Crystal; Symmetry; System; Method; Result
CoCrS2Br2; Pmm2; sheet, 2 layers; LDA; theoretical bandgap 0.00 eV
Mg3P2; P-3m1; (11-20) surface plane, d_slab = 8.3 Å; r2SCAN; CBM depth below vacuum 3.11 eV
6H-ZnS; P63mc; (10-10) surface, 10.9 Å film; LDA; surface energy 1.03 J/m²
rhombohedral Bi; -; (11-20) surface plane, d_slab = 6.9 Å; LDA; ionization potential (IP) 4.50 eV